DFT results

Q: What does r²SCAN give for LaOP (Cmcm)?
A: The NN P–P separation is 2.26 Å and the La–O nearest-neighbor distance is 2.38 Å.

Task: estimate the r²SCAN result for MoSnV2 (P4/mmm).
Answer: per-atom electron population of the occupied V(3d) states 4.0, vanadium 3d band centre (filled states only, Fermi level at zero) -1.95 eV, per-atom electron population of the occupied Mo(4d) states 5.4, molybdenum 4d band centre (filled states only, Fermi level at zero) -2.69 eV, per-atom electron population of the occupied Sn(5s) states 1.3 and tin 5s band centre (filled states only, Fermi level at zero) -8.68 eV